rev-vdW-DF2 run on the reaction AlH(CH3)2* → Al(CH3)2* + H* on Al/Ru-terminated RuAl(110) (remark: this method puts whole depositions too far uphill) finished: reaction energy for separately adsorbed reactants and products = -0.10 eV